DFT results

Measurements on SiO2 (amorphous) find an ionisation energy of 9.4 eV. We ran GGA-PBEsol on the (0001) face of alpha-quartz silicon(IV) oxide (P3121) (11.0 Å slab) and found that its ionization potential is 8.39 eV.
When the (110) face of PdPb4 (Ccce) (11.8 Å slab) is calculated with GGA-PBEsol, the surface energy is 0.58 J/m².
When VSSe (P63mc) is calculated with PBE+D3(BJ), the volume is 17.9 Å³ per atom.
We ran HSE03 on an In-on-Zn substitution (In_Zn) in ScZnAlO4 (R3m) (-3% biaxial strain in the (0001) plane (indexed on the ordered cell), 1 in 4) and found that its calculated widest gap near the Fermi level is 3.595 eV and its calculated gap between filled and empty levels is 0.000 eV.
When Ti3CoPd2Ge3 (Amm2) is calculated with WC, the density of states within about 0.2 eV of the Fermi level is 0.771 states/eV per atom.
When the (110) surface of GeSiO4 (C2221) (15.0 Å film) is calculated with SCAN (remark: doubtful: it includes the strain energy of another functional's geometry), the surface energy is 1.13 J/m².
When a Zr-on-Ta substitution (Zr_Ta) in K2TaNbO6 (Pm) (sublattice concentration 1/4) is calculated with GGA-PBEsol (remark: doubtful), the net spin moment of the cell is 0.362 μB and the largest spin moment on one atom is 0.032 μB.
We ran LDA on the (110) face of In2Si2O7 (indium pyrosilicate) (C2/m) (10.3 Å slab) and found that its calculated band gap is 2.45 eV.
When the (010) surface of HfMoO5 (Cm) (7.7 Å film) is calculated with GGA-PBEsol, the ionization potential is 7.06 eV.
When the (110) face of ordered Mg0.75Zn0.25O (P4/mmm) (4.2 Å slab) is calculated with PBE+D3(BJ) (remark: doubtful: it includes the strain energy of another functional's geometry), the surface energy is 1.25 J/m².
We ran r²SCAN on a neutral Ca vacancy in CaMg4O5 (R-3m) (40-atom cell) and found that its net spin moment of the cell is 1.998 μB and its largest spin moment on one atom is 0.222 μB.
We ran GGA-PBEsol on the (100) surface of MoAs2 (C2/m) (11.9 Å film) and found that its mean distance to the nearest neighbour is 2.543 Å, its distance between the film's outermost nuclei is 10.13 Å and its shortest distance between two atoms is 2.487 Å.
We ran PBE+D3(BJ) on the neutral Te vacancy (V_Te) (site 4 of 4) in BiSb3S2Te4 (Cm) (30-atom host supercell) and found that its calculated gap between filled and empty levels is 0.164 eV.
Experiment gives CsCl (Pm-3m) an ionisation energy of 7.71 eV (photoelectric threshold). We ran HSE06 on the (110) face of B1 caesium chloride (12.2 Å slab) and found that its ionization potential is 6.44 eV.
We ran PET-OMat-S+D3(BJ) (machine-learned potential) on SrAlInS4 (Ama2) and found that its volume is 24.1 Å³ per atom.
We ran GGA-PBE on GaAl3N3P (P3m1) and found that its elastic Debye temperature is 661.1 K.
We ran GGA-PBE on the neutral C vacancy (V_C) in Re2C (P63/mmc) (24-atom host supercell) and found that its density of states within about 0.4 eV of the Fermi level is 0.388 states/eV per atom.
When the (101) face of RuNi (P4/mmm) (8.5 Å slab) is calculated with GGA-PBEsol (remark: doubtful: it includes the strain energy of another functional's geometry), the surface energy is 2.39 J/m².
When the (11-20) face of MnZnO2 (P-6m2) (3.6 Å slab) is calculated with GGA-PBEsol (remark: not the ground state), the surface energy is 0.86 J/m².
When the neutral P self-interstitial (P_i) in Hf3Si3P8 (Imm2) (relative to the pure elements, supercell of 28 atoms) is calculated with GGA-PBEsol (remark: doubtful: it includes the strain energy of another functional's geometry), the defect formation energy is 0.85 eV.
As measured, undoped RbCl (NaCl structure, Fm-3m) has a band gap of 8.5 eV. When a Ba-on-Rb substitution (Ba_Rb) in RbCl (rubidium chloride) (R-3m) (biaxial ε∥ = +1% on (111), 25% Ba) is calculated with PBE0 (remark: doubtful: the moment doesn't fit the electron count, so bands are partly filled on this k-mesh), the calculated widest gap near the Fermi level is 5.577 eV, the calculated gap between filled and empty levels is 0.000 eV, the net spin moment of the cell is 0.852 μB and the largest spin moment on one atom is 0.270 μB.
We ran GGA-PBEsol on InScGaAlO6 (R3) and found that its volume is 10.6 Å³ per atom.
When the (100) surface of Hf2N2O (C2/m) (17.8 Å film) is calculated with GGA-PBE, the electron affinity is 2.81 eV.
When neutral antisite In on the Ga sublattice (In_Ga) in InGaZnO4 (indium gallium zinc oxide) (R3m) (relative to the pure elements, supercell of 28 atoms) is calculated with SevenNet-l3i5 (machine-learned potential), the defect formation energy is 1.22 eV.
When the (11-20) face of ordered AgCl0.5Br0.5 (R-3m) (5.9 Å slab) is calculated with PBE+D3(BJ), the surface energy is 0.57 J/m².
When the (101) face of Na2Zn (I4/mcm) (9.0 Å slab) is calculated with PBE+D3(BJ), the work function is 2.83 eV.
We ran PET-MAD-S 1.6+D3(BJ) (machine-learned potential) on InGaSSe (Cm) and found that its shear modulus (Hill average) is 17.35 GPa, its Young's modulus (Hill average) is 44.15 GPa and its Poisson's ratio (Hill average) is 0.272.
We ran rev-vdW-DF2 on a 2D sheet of GeTiO3 (R-3) (2 monolayers) and found that its ionization potential is 5.58 eV.
When a Be-on-Al substitution (Be_Al) (next to 2 Al, 3 As and 3 P) in In2Al4PAs5 (P3m1) (sublattice concentration 1/12) is calculated with GGA-PBEsol, the substitution energy is 1.12 eV.
We ran r²SCAN on a neutral N interstitial in alpha-NaH2N (Fddd) (32-atom cell) and found that its calculated widest gap near the Fermi level is 1.940 eV and its calculated gap between filled and empty levels is 1.940 eV.
We ran GGA-PBEsol on a (11-20) film of VN (about 8 Å thick, with W for the outermost V) (remark: doubtful) and found that its work function is 4.90 eV.
When neutral antisite Te on the Hf sublattice (Te_Hf) in a sheet of HfTe2 (hafnium(IV) telluride) (in the hafnium-rich limit, using a cell of 36 atoms) is calculated with GGA-PBEsol, the defect formation energy is 4.37 eV.